First-principles data

Q: What does r²SCAN+U give for CoSb₂O₄ (P4₂/mbc, no. 135)?
A: The D_calc is 5.60 g/cm3 and the formation energy with respect to competing phases is -26 meV per atom.

Task: estimate the PBE result for Na₂LuIO₆ (R3, no. 146).
Answer: D_calc 5.26 g/cm3, formation energy with respect to competing phases 8 meV per atom and atomization energy per atom 4.25 eV atom⁻¹

Task: estimate the r2SCAN result for K₂NaCoI₆ (Fm-3m, no. 225) (spin polarization neglected).
Answer: D_calc 4.08 g/cm3 and atomization energy per atom 2.43 eV atom⁻¹

Task: estimate the r²SCAN+rVV10 result for Pb4CuO4Br (C2/m).
Answer: D_calc 8.21 g/cm3, formation energy with respect to competing phases 72 meV per atom and atomization energy per atom 4.03 eV atom⁻¹